Simulation summary

RuH(PF₃)₂ on the Al/Ru-terminated (110) surface of RuAl by optB88-vdW//rev-vdW-DF2 (remark: the same calculation in rev-vdW-DF2 missed its lab check; some starts fell apart, so it may be short-lived) -> formation energy relative to Ru(s), HF(g), PH₃(g) and H₂(g) -5.24 eV
single hydrogen atom adsorbed on a suspended WSi₂N₄ monolayer by HSE (remark: not checked against measurements) -> zero-charge defect formation energy, H₂ gas reservoir 1.82 eV